Relaxed structures from a DFT study of Ru on Si's site at the perfect 60° dislocation in Si (Fd-3m)

They can include metastable forms and reference structures, such as a clean host or a free molecule. Learned potentials proposed many of the starting structures, and made any amorphous part.

The defect in the dipole's cell (RuSi575, charge -1, net moment 1 μB), relaxed in r2SCAN:
576
Lattice="18.2425 -18.9558 -1.0481 21.6862 18.9558 0.6063 0 0 15.3992" pbc="T T T"
Si 23.939 -0.361 -0.231
Si 17.63 -2.757 -0.062
Si 19.823 -16.196 0.011
Si 22.109 -15.394 0.023
Si 20.061 -6.707 0.049
Si 22.273 -5.899 0.048
Si 15.481 -3.598 0.006
Si 22.131 -3.532 -0.039
Si 24.343 -2.704 -0.019
Si 15.469 -15.431 0.064
Si 15.632 -13.081 0.133
Si 22.276 -13.023 0.072
Si 24.549 -12.253 0.112
Si 17.84 -12.246 0.088
Si 17.893 -9.885 0.105
Si 24.601 -9.853 0.109
Si 20.105 -9.072 0.082
Si 13.5 -6.843 0.144
Si 26.858 -6.61 0.125
Si 15.641 -5.953 0.087
Si 29.114 -3.271 0.143
Si 11.301 -3.189 0.141
Si 13.534 -9.162 0.174
Si 26.855 -9.044 0.169
Si 29.113 -5.725 0.207
Si 11.335 -9.902 0.337
Si 10.895 -0.94 0.329
Si 31.561 -2.632 0.389
Si 9.13 -6.16 0.475
Si 38.805 -0.42 0.517
Si 32.304 -0.341 0.535
Si 6.917 -6.809 0.593
Si 9.147 -3.871 0.583
Si 34.554 0.39 0.557
Si 34.932 2.734 0.726
Si 4.997 -2.75 0.754
Si 30.776 3.806 0.908
Si 33.012 6.746 0.879
Si 5.441 -0.413 0.969
Si 7.714 0.31 1.038
Si 1.154 0.414 0.975
Si 30.797 6.096 0.994
Si 8.398 2.624 1.134
Si 28.6 9.837 1.123
Si 28.642 3.036 1.252
Si 10.837 3.297 1.341
Si 10.837 5.754 1.297
Si 26.461 6.739 1.269
Si 13.084 9.075 1.319
Si 26.412 9.073 1.271
Si 24.309 13.061 1.343
Si 29.113 0.771 1.433
Si 24.446 3.58 1.443
Si 17.67 5.917 1.427
Si 24.293 5.928 1.373
Si 13.089 6.647 1.359
Si 19.882 6.714 1.42
Si 19.834 9.077 1.396
Si 15.342 9.87 1.376
Si 22.047 9.882 1.367
Si 22.099 12.24 1.392
Si 15.393 12.265 1.38
Si 17.668 13.026 1.416
Si 24.465 15.414 1.417
Si 15.616 2.73 1.491
Si 22.3 2.751 1.522
Si 17.823 3.551 1.505
Si 17.841 15.394 1.471
Si 20.126 16.193 1.478
Si 13.974 -0.457 1.674
Si 20.573 -0.4 1.701
Si 16.111 0.392 1.659
Si 22.764 0.417 1.684
Si 27.119 -0.312 1.756
Si 18.755 -15.396 1.947
Si 18.767 -3.557 1.878
Si 25.553 -3.487 1.945
Si 14.378 -2.809 1.926
Si 20.953 -2.748 1.863
Si 16.517 -16.233 1.97
Si 18.928 -13.035 2.003
Si 21.167 -12.23 1.998
Si 21.221 -9.862 2.007
Si 16.798 -9.094 2.037
Si 23.458 -9.067 2.024
Si 16.745 -6.74 2.011
Si 23.425 -6.687 1.986
Si 18.929 -5.919 1.966
Si 25.659 -5.869 2.029
Si 12.368 -3.914 2.046
Si 27.793 -2.6 2.017
Si 14.578 -12.262 2.069
Si 14.614 -9.925 2.095
Si 27.974 -9.903 2.114
Si 12.436 -6.197 2.121
Si 30.235 -6.605 2.15
Si 10.234 -9.177 2.301
Si 32.528 -5.879 2.261
Si 32.662 -3.496 2.309
Si 10.231 -6.875 2.363
Si 35.007 -2.762 2.364
Si 31.265 0.685 2.383
Si 5.871 -5.979 2.542
Si 8.13 -2.96 2.544
Si 35.545 -0.436 2.472
Si 37.799 0.382 2.472
Si 5.945 -3.649 2.644
Si 33.965 3.614 2.681
Si 10.848 -0.905 2.774
Si 31.764 2.94 2.781
Si 34.059 5.942 2.777
Si 2.197 -0.397 2.901
Si 4.484 0.406 2.938
Si 8.571 -0.675 2.957
Si 4.952 2.747 2.996
Si 29.711 6.809 2.966
Si 29.696 9.113 3.028
Si 7.298 3.472 3.061
Si 7.419 5.867 3.094
Si 27.552 5.999 3.199
Si 9.706 6.614 3.198
Si 11.964 9.917 3.229
Si 25.322 9.901 3.192
Si 25.355 12.234 3.242
Si 12.142 2.628 3.32
Si 27.646 3.666 3.288
Si 14.278 5.885 3.304
Si 21.004 5.919 3.346
Si 16.513 6.698 3.338
Si 23.189 6.729 3.294
Si 16.479 9.078 3.308
Si 23.137 9.082 3.28
Si 18.718 9.866 3.32
Si 18.775 12.233 3.337
Si 21.016 13.037 3.326
Si 18.984 2.752 3.449
Si 25.539 2.787 3.386
Si 14.386 3.5 3.378
Si 21.166 3.56 3.426
Si 21.197 15.396 3.391
Si 23.442 16.22 3.371
Si 12.685 0.307 3.5
Si 17.232 -0.417 3.619
Si 19.401 0.407 3.6
Si 23.897 -0.388 3.676
Si 26.053 0.478 3.685
Si 22.113 -3.546 3.815
Si 17.64 -2.761 3.793
Si 24.327 -2.731 3.838
Si 19.82 -16.194 3.864
Si 15.471 -15.431 3.91
Si 22.103 -15.39 3.874
Si 22.271 -13.022 3.922
Si 17.841 -12.249 3.939
Si 20.102 -9.079 3.931
Si 20.053 -6.713 3.898
Si 15.644 -5.955 3.942
Si 22.266 -5.913 3.899
Si 15.493 -3.599 3.851
Si 11.225 -3.006 3.856
Si 15.632 -13.077 3.976
Si 24.544 -12.256 3.961
Si 17.891 -9.888 3.956
Si 24.593 -9.862 3.96
Si 26.849 -9.06 4.022
Si 13.517 -6.876 4.048
Si 26.842 -6.635 3.979
Si 29.095 -5.748 4.048
Si 29.082 -3.299 4.001
Si 13.544 -9.186 4.054
Si 11.338 -9.912 4.195
Si 31.522 -2.648 4.215
Si 9.139 -6.106 4.316
Si 32.134 -0.328 4.291
Si 6.926 -6.768 4.439
Si 9.14 -3.806 4.409
Si 38.826 -0.43 4.384
Si 34.452 0.402 4.363
Si 5.024 -2.756 4.619
Si 34.932 2.734 4.573
Si 33.013 6.736 4.737
Si 1.149 0.417 4.827
Si 30.797 3.779 4.777
Si 5.542 -0.427 4.859
Si 30.798 6.076 4.857
Si 7.885 0.287 4.975
Si 8.431 2.628 4.994
Si 28.601 9.878 4.975
Si 26.427 6.831 5.09
Si 26.398 9.145 5.103
Si 10.853 3.305 5.2
Si 10.843 5.758 5.152
Si 24.287 5.945 5.215
Si 13.093 6.646 5.212
Si 13.086 9.072 5.173
Si 19.833 9.078 5.243
Si 15.345 9.863 5.23
Si 22.044 9.891 5.207
Si 22.1 12.247 5.238
Si 15.399 12.253 5.237
Si 24.318 13.051 5.194
Si 15.598 2.73 5.334
Si 28.706 2.958 5.268
Si 17.81 3.546 5.349
Si 24.436 3.591 5.295
Si 17.664 5.914 5.274
Si 19.877 6.713 5.265
Si 17.672 13.017 5.27
Si 17.849 15.381 5.327
Si 24.483 15.409 5.275
Si 20.13 16.187 5.331
Si 22.288 2.759 5.364
Si 13.843 -0.502 5.493
Si 16.008 0.381 5.486
Si 22.697 0.417 5.541
Si 20.538 -0.407 5.552
Si 18.764 -3.565 5.734
Si 20.945 -2.753 5.719
Si 27.227 -0.311 5.684
Si 16.506 -16.231 5.823
Si 18.75 -15.4 5.802
Si 23.418 -6.693 5.842
Si 18.932 -5.925 5.821
Si 12.297 -3.743 5.809
Si 25.538 -3.493 5.805
Si 14.382 -2.811 5.764
Si 18.924 -13.039 5.857
Si 14.591 -12.278 5.926
Si 21.164 -12.235 5.852
Si 21.217 -9.865 5.86
Si 16.801 -9.095 5.889
Si 23.455 -9.074 5.878
Si 16.749 -6.739 5.864
Si 12.39 -6.069 5.938
Si 25.652 -5.876 5.884
Si 27.786 -2.624 5.878
Si 14.63 -9.952 5.957
Si 27.973 -9.902 5.968
Si 30.228 -6.597 6.003
Si 10.24 -9.154 6.143
Si 32.524 -5.872 6.104
Si 32.648 -3.486 6.146
Si 10.225 -6.851 6.204
Si 34.997 -2.758 6.203
Si 35.489 -0.425 6.283
Si 37.769 0.384 6.305
Si 31.374 0.649 6.261
Si 5.888 -5.969 6.404
Si 8.192 -2.957 6.42
Si 29.088 0.877 6.393
Si 5.989 -3.637 6.512
Si 33.994 3.619 6.541
Si 31.805 2.935 6.645
Si 34.07 5.945 6.633
Si 2.182 -0.399 6.735
Si 4.448 0.415 6.75
Si 4.952 2.75 6.838
Si 29.703 6.839 6.808
Si 8.774 -0.73 6.916
Si 7.298 3.485 6.902
Si 7.417 5.875 6.941
Si 29.7 9.139 6.87
Si 27.496 6.162 7.025
Si 9.706 6.617 7.049
Si 27.564 3.88 7.074
Si 23.175 6.761 7.127
Si 23.132 9.105 7.122
Si 11.962 9.922 7.08
Si 25.328 9.902 7.061
Si 25.368 12.239 7.103
Si 12.146 2.597 7.181
Si 25.538 2.808 7.223
Si 14.385 3.49 7.234
Si 14.276 5.877 7.159
Si 20.998 5.926 7.193
Si 16.512 6.691 7.191
Si 16.479 9.071 7.162
Si 18.719 9.86 7.172
Si 18.776 12.227 7.19
Si 21.016 13.028 7.179
Si 21.194 15.387 7.242
Si 23.432 16.216 7.213
Si 18.971 2.754 7.292
Si 21.149 3.566 7.268
Si 17.205 -0.416 7.439
Si 12.753 0.281 7.424
Si 19.374 0.407 7.439
Si 23.811 -0.385 7.51
Si 25.95 0.462 7.518
Si 17.629 -2.757 7.64
Si 19.825 -16.2 7.715
Si 22.11 -15.397 7.726
Si 15.48 -3.598 7.708
Si 22.11 -3.544 7.67
Si 24.318 -2.719 7.696
Si 15.469 -15.435 7.775
Si 15.629 -13.085 7.839
Si 22.275 -13.027 7.774
Si 24.548 -12.259 7.815
Si 17.837 -12.249 7.793
Si 17.889 -9.889 7.81
Si 24.595 -9.861 7.814
Si 20.1 -9.078 7.785
Si 13.502 -6.839 7.845
Si 20.052 -6.714 7.754
Si 26.843 -6.626 7.835
Si 15.643 -5.951 7.789
Si 22.263 -5.911 7.754
Si 11.303 -3.186 7.842
Si 13.538 -9.157 7.875
Si 26.85 -9.054 7.875
Si 29.095 -5.73 7.905
Si 29.084 -3.272 7.873
Si 11.339 -9.891 8.04
Si 10.897 -0.937 8.03
Si 31.539 -2.636 8.066
Si 9.131 -6.152 8.181
Si 38.808 -0.425 8.228
Si 32.225 -0.334 8.178
Si 34.501 0.393 8.236
Si 6.918 -6.798 8.301
Si 9.148 -3.865 8.286
Si 34.932 2.728 8.439
Si 4.999 -2.752 8.456
Si 30.781 3.831 8.602
Si 33.016 6.759 8.58
Si 5.443 -0.414 8.671
Si 7.716 0.31 8.739
Si 1.157 0.41 8.681
Si 30.801 6.116 8.696
Si 29.022 0.917 8.843
Si 8.399 2.624 8.835
Si 28.598 9.85 8.837
Si 28.612 3.169 8.99
Si 10.839 3.297 9.043
Si 10.838 5.755 8.999
Si 24.259 5.988 9.047
Si 26.421 6.815 8.997
Si 13.084 9.077 9.024
Si 26.394 9.13 8.985
Si 24.311 13.056 9.044
Si 24.387 3.657 9.085
Si 17.669 5.917 9.127
Si 13.09 6.647 9.062
Si 19.881 6.715 9.119
Si 19.835 9.077 9.095
Si 15.344 9.868 9.079
Si 22.047 9.883 9.066
Si 22.1 12.239 9.092
Si 15.394 12.261 9.085
Si 17.67 13.023 9.118
Si 24.468 15.409 9.118
Si 15.613 2.729 9.191
Si 22.267 2.766 9.203
Si 17.819 3.552 9.205
Si 17.842 15.39 9.173
Si 20.128 16.189 9.18
Si 13.973 -0.457 9.376
Si 20.516 -0.4 9.407
Si 16.109 0.391 9.361
Si 22.68 0.429 9.407
Si 27.144 -0.233 9.512
Si 18.756 -15.396 9.65
Si 18.764 -3.56 9.583
Si 14.377 -2.81 9.628
Si 20.948 -2.743 9.575
Si 16.517 -16.235 9.676
Si 18.93 -13.034 9.705
Si 21.169 -12.227 9.7
Si 21.224 -9.857 9.71
Si 16.79 -9.099 9.741
Si 23.461 -9.059 9.728
Si 16.74 -6.745 9.715
Si 23.43 -6.676 9.693
Si 18.925 -5.921 9.672
Si 25.662 -5.847 9.736
Si 12.368 -3.915 9.747
Si 25.555 -3.458 9.661
Si 27.786 -2.547 9.739
Si 14.561 -12.272 9.772
Si 14.605 -9.936 9.798
Si 27.974 -9.899 9.82
Si 12.435 -6.198 9.823
Si 30.226 -6.583 9.86
Si 10.233 -9.177 10.003
Si 32.523 -5.866 9.957
Si 32.648 -3.48 10
Si 31.142 0.694 9.984
Si 10.232 -6.876 10.067
Si 34.995 -2.757 10.056
Si 5.87 -5.975 10.249
Si 8.13 -2.958 10.247
Si 35.499 -0.426 10.159
Si 37.771 0.383 10.166
Si 5.945 -3.646 10.348
Si 33.923 3.597 10.38
Si 10.85 -0.904 10.476
Si 31.714 2.909 10.476
Si 34.039 5.923 10.477
Si 2.201 -0.4 10.604
Si 4.487 0.406 10.64
Si 8.572 -0.674 10.659
Si 4.955 2.747 10.698
Si 29.706 6.803 10.674
Si 29.699 9.108 10.735
Si 7.3 3.473 10.763
Si 7.42 5.868 10.797
Si 27.531 6.055 10.904
Si 9.708 6.616 10.901
Si 11.96 9.93 10.931
Si 25.315 9.915 10.919
Si 12.145 2.628 11.022
Si 25.461 2.912 10.999
Si 27.591 3.74 10.999
Si 14.28 5.885 11.006
Si 20.997 5.923 11.05
Si 16.516 6.697 11.042
Si 23.179 6.739 11.002
Si 16.481 9.077 11.012
Si 23.132 9.088 10.985
Si 18.721 9.863 11.023
Si 18.777 12.231 11.039
Si 25.352 12.244 10.956
Si 21.019 13.031 11.03
Si 14.389 3.5 11.081
Si 21.16 3.566 11.129
Si 21.198 15.391 11.093
Si 23.444 16.216 11.072
Si 12.687 0.307 11.204
Si 18.98 2.753 11.15
Si 17.219 -0.422 11.329
Si 23.902 -0.323 11.344
Si 19.382 0.406 11.317
Si 26.002 0.679 11.397
Si 22.145 -3.51 11.522
Si 17.632 -2.768 11.497
Si 19.824 -16.193 11.563
Si 15.457 -15.432 11.607
Si 22.106 -15.386 11.574
Si 22.275 -13.017 11.623
Si 17.84 -12.246 11.638
Si 20.108 -9.067 11.632
Si 20.066 -6.699 11.601
Si 15.629 -5.974 11.644
Si 22.28 -5.883 11.603
Si 15.486 -3.613 11.553
Si 11.225 -3.006 11.556
Si 24.361 -2.66 11.556
Si 15.628 -13.078 11.674
Si 24.547 -12.247 11.662
Si 17.895 -9.884 11.657
Si 24.6 -9.85 11.661
Si 26.853 -9.041 11.724
Si 13.499 -6.906 11.749
Si 26.851 -6.607 11.685
Si 29.085 -3.227 11.739
Si 13.509 -9.227 11.754
Si 29.092 -5.702 11.758
Si 11.297 -9.982 11.891
Si 31.514 -2.626 11.907
Si 9.139 -6.107 12.018
Si 32.038 -0.288 11.953
Si 34.39 0.411 12.048
Si 6.926 -6.772 12.142
Si 9.14 -3.807 12.111
Si 38.813 -0.428 12.074
Si 5.023 -2.753 12.321
Si 34.911 2.734 12.268
Si 32.934 6.645 12.433
Si 1.141 0.419 12.521
Si 30.565 3.549 12.462
Si 30.712 5.903 12.546
Si 5.544 -0.426 12.56
Si 7.886 0.288 12.676
Si 8.433 2.629 12.696
Si 28.601 9.874 12.679
Si 28.448 2.5 12.838
Si 26.432 6.823 12.822
Si 26.401 9.139 12.823
Si 10.854 3.306 12.901
Si 10.845 5.759 12.852
Si 24.283 5.954 12.923
Si 13.094 6.649 12.911
Si 13.086 9.077 12.871
Si 19.834 9.075 12.948
Si 15.344 9.87 12.929
Si 22.047 9.881 12.921
Si 22.101 12.24 12.946
Si 15.395 12.263 12.934
Si 24.315 13.054 12.906
Si 15.604 2.728 13.039
Si 24.435 3.611 12.997
Si 17.667 5.913 12.979
Si 19.88 6.711 12.975
Si 17.67 13.021 12.967
Si 17.842 15.386 13.021
Si 24.482 15.411 12.981
Si 20.125 16.187 13.027
Si 22.292 2.767 13.064
Si 17.818 3.544 13.057
Si 13.841 -0.505 13.197
Ru 27.489 0.031 13.164
Si 16.006 0.378 13.195
Si 22.722 0.427 13.241
Si 20.558 -0.397 13.255
Si 18.771 -3.561 13.433
Si 20.953 -2.742 13.419
Si 16.506 -16.228 13.514
Si 18.751 -15.394 13.497
Si 21.172 -12.22 13.55
Si 23.458 -6.641 13.539
Si 18.933 -5.92 13.519
Si 12.294 -3.753 13.508
Si 25.647 -3.348 13.509
Si 14.377 -2.816 13.464
Si 18.931 -13.031 13.553
Si 14.582 -12.281 13.621
Si 21.234 -9.844 13.558
Si 16.797 -9.095 13.586
Si 23.475 -9.037 13.576
Si 16.75 -6.74 13.563
Si 12.383 -6.081 13.637
Si 25.699 -5.78 13.583
Si 27.906 -2.31 13.621
Si 14.624 -9.957 13.653
Si 27.976 -9.896 13.665
Si 30.23 -6.587 13.698
Si 10.229 -9.178 13.837
Si 32.522 -5.856 13.801
Si 32.648 -3.464 13.843
Si 10.219 -6.87 13.9
Si 34.995 -2.751 13.9
Si 35.47 -0.416 13.963
Si 37.757 0.389 13.992
Si 31.452 0.652 14.029
Si 5.887 -5.968 14.103
Si 8.191 -2.957 14.119
Si 5.988 -3.637 14.211
Si 33.961 3.617 14.23
Si 31.757 2.948 14.329
Si 34.059 5.937 14.326
Si 2.178 -0.395 14.43
Si 4.446 0.418 14.447
Si 29.231 0.389 14.519
Si 4.953 2.752 14.538
Si 29.7 6.788 14.49
Si 8.773 -0.731 14.616
Si 7.299 3.488 14.601
Si 7.419 5.878 14.64
Si 29.696 9.097 14.561
Si 27.594 3.696 14.696
Si 27.532 6.013 14.698
Si 9.707 6.622 14.747
Si 23.14 9.086 14.837
Si 11.964 9.93 14.775
Si 25.332 9.895 14.774
Si 25.368 12.235 14.81
Si 12.147 2.596 14.88
Si 25.519 2.765 14.924
Si 14.386 3.489 14.934
Si 14.277 5.877 14.857
Si 21.008 5.92 14.902
Si 16.512 6.693 14.891
Si 23.192 6.736 14.855
Si 16.478 9.073 14.86
Si 18.717 9.862 14.873
Si 18.773 12.229 14.889
Si 21.013 13.029 14.879
Si 21.189 15.389 14.94
Si 23.428 16.222 14.913
Si 26.134 0.439 14.99
Si 18.989 2.754 15.001
Si 21.173 3.561 14.981
Si 17.22 -0.415 15.143
Si 12.75 0.279 15.125
Si 19.396 0.407 15.145
